ScNiSi2 (scandium nickel silicide) [Cmcm] was studied in DFT-r2SCAN, where its theoretical density equals 4.73 g/cc, its decomposition energy (negative if stable) equals 98 meV per atom, its atomisation energy per atom equals 5.17 eV/atom and its density of states at the Fermi level equals 0.63 per eV per atom.

EuInCl3 [Cmcm] was studied in r2SCAN+rVV10, where its crystal elongation from the Wulff construction equals 1.3, its flatness of the equilibrium crystal habit equals 1.54, its fraction of the Wulff shape covered by the predominant {hkl} family equals 25 %, its mean specific surface energy of the Wulff polyhedron equals 0.28 J m-2, its energy of formation for a particle 5 nanometres in size equals -1.975 eV/atom and its Wadell sphericity of the Wulff polyhedron equals 0.89.

Within DFT-r2SCAN, Ti3Ta4Ni19Te2 (titanium tantalum nickel telluride) [P-4m2] is found to have a volume per atom of 13.6 Å³/atom.

Ba8Ga4HfTiTe2O24 [C2/m] was studied in DFT-r2SCAN, where its ΔE_f equals -2.64 eV/atom.

Within DFT-HSE06, HfMo6S14Cl12 [C2/m] is found to have a computed band gap of 2.85 eV.

The (021) facet of C49 zirconium disilicide was studied in DFT-r2SCAN (remark: on (021), nearest to Si), where its dissociative adsorption barrier of gas-phase H2 (r2SCAN) equals 0.26 eV, its r2SCAN H2* dissociation barrier equals 0.35 eV, its r2SCAN transition-state energy for H2 dissociation equals 0.26 eV and its dissociative chemisorption energy of H2 with fragments on neighbouring sites at the r²SCAN level equals -0.07 eV.

intermetallic ZrPt6Sn [Fm-3m] was studied in DFT-r2SCAN, where its ΔE_f equals -0.72 eV/atom.

The (010) facet of KGaHf2O6 (potassium gallium hafnium oxide) [Cmcm] was studied in r2SCAN+rVV10, where its ionization energy (IE) calculated with a semilocal XC functional equals 5.19 eV and its semi-local DFT electron affinity (EA) equals 0.72 eV.